crystal; symmetry; case; method; remark; summed spin population Σρ(F) [electrons]; summed spin population Σρ(Hf) [electrons]; summed spin population Σρ(O) [electrons]; summed spin population Σρ(Si) [electrons]; summed spin population Σρ(Zr) [electrons]
ordered Hf0.5Zr0.5O2; Pc; silicon-fluorine pair (Si(Hf)–F(O)), spin-1/2 center of approximate C1 symmetry in the 0 charge state, on the O site bonded to 2 Hf and 1 Zr (mean bond length 2.11 Å), polar o-phase, Hf and Zr ordered on alternate (001) planes; HSE06; this charge is never the stable one; 0.04; 0.02; 0.31; 0.60; 0.03